{"compound": "TaP(101) (I4_1md) on top of B4C(010) (Cm)", "method": "r²SCAN+rVV10", "shortest distance across the interface [Å]": 1.82, "interface dipole potential [eV]": 0.417}
{"compound": "MoB(001) (I4_1/amd) on top of SrS(100) (Fm-3m), coincidence cell 2", "method": "r²SCAN+rVV10", "shortest distance across the interface [Å]": 2.92, "interface dipole potential [eV]": 1.72}